According to r²SCAN, Au2AgRbSe2 (No. 12) has an average distance from the Rb site to its 18 nearest neighbors of 3.997 angstrom.